{"formula": "Sc8Si3Te4S", "sg": "R-3m", "xc": "DFT (r2SCAN)", "bulk modulus [GPa]": 75}
{"formula": "Nd₂NiO₄", "sg": "#138", "xc": "r²SCAN+U", "bulk modulus [GPa]": 147}
{"formula": "TiFeRuSi", "sg": "#216", "xc": "DFT (r2SCAN)", "bulk modulus [GPa]": 254}
{"formula": "Ni(NO3)2·2H2O", "sg": "P21/c", "xc": "r²SCAN+U+rVV10", "bulk modulus [GPa]": 33}
{"formula": "rock-salt BaO", "sg": "Fm-3m", "experiment": "bulk modulus 66.2 GPa (halite, 298 K, isothermal, K' fixed at 5.7)", "xc": "DFT (r2SCAN)", "bulk modulus [GPa]": 76}
{"formula": "FePd₆Bi", "sg": "#225", "xc": "DFT (r2SCAN)", "bulk modulus [GPa]": 163}
{"formula": "BaAuSb₃", "sg": "#11", "xc": "r²SCAN+rVV10", "bulk modulus [GPa]": 52}
{"formula": "Pd2AuAl", "sg": "P4/mmm", "xc": "DFT (r2SCAN)", "bulk modulus [GPa]": 166}
{"formula": "ScHfGa₃", "sg": "#63", "xc": "DFT (r2SCAN)", "bulk modulus [GPa]": 105}
{"formula": "C₆H₄Cl₂", "sg": "#14", "xc": "r²SCAN+rVV10", "bulk modulus [GPa]": 11}
{"formula": "Ni₅Zn₂Ge", "sg": "#139", "xc": "DFT (r2SCAN)", "bulk modulus [GPa]": 188}
{"formula": "Ba₃Mo₂O₂(PO₄)₄", "sg": "#2", "xc": "r²SCAN+U", "bulk modulus [GPa]": 49}